Computed values

Within PBEsol on HSE06 geometries, Tc incorporated on the Si sublattice in 4H-SiC in P6_3mc (4H polytype, charge 0, spin 1/2, on the quasi-cubic site of Si, about C1 symmetry, nucleus: Si with 4 C at 1.87 to 1.89 Å, 3.1 Å from the atom with the most spin) (remark: the isotropic part lacks core polarization) is found to have an isotropic hyperfine constant a(²⁹Si) of -21.8 MHz and an A_dip(²⁹Si) (A∥ = A_iso + 2A_dip) of -2.25 MHz.